Simulation summary

NbMnPd6 in P4/mmm by r2SCAN → incompressibility 186 GPa
ω-Ti, shear strain of +2.4% between the [11-20] and [1-100] directions by HSEsol → calculated band gap 0.0 eV [observed: unstrained Ti (hexagonal): band gap = 0 eV (a metal, no gap)]